At the HSE06 ΔSCF on r²SCAN geometries level, a tellurium vacancy (V_Te) in cubic CdTe (charge 0, atom: Cd with 3 Te at 2.76 to 2.77 Å, 3.4 Å from the defect) (remark: such values missed their lab check, which had only other elements) shows a core-level Cd 3d binding-energy shift (relative to the perfect crystal) of 0.50 eV.